{"formula": "Ti2Si2MoC5", "sg": "P3m1", "case": "Mg substituting for Ti (site 1 of 2), 1 in 8", "xc": "DFT-PBEsol", "ΔE_sub [eV]": 2.23}
{"formula": "orthorhombic ordered V3W0.5Mo0.5", "sg": "Amm2", "case": "manganese dopant on a molybdenum site (Mn(Mo)), site fraction 1/4", "xc": "r2SCAN+rVV10", "remark": "doubtful: it includes the strain energy of another functional's geometry", "ΔE_sub [eV]": 0.11}